First-principles data

r2SCAN gives Co2NiSn (No. 123) (remark: doubtful: it relaxed to a cell whose proportions differ from the given one's by over 8%; without LO-TO splitting) an ω_max(Γ) of 254 1/cm.
HSE06 predicts that FeMn5 (No. 8) (+1.6% biaxial strain in the (100) plane, other dimensions held) has a mean density of states in a window of roughly ±0.2 eV centred on EF of 0.507 states/eV per atom, an E_strain of 11.03 meV per atom and an avg. in-plane stress (+ = tension) of 10.43 GPa.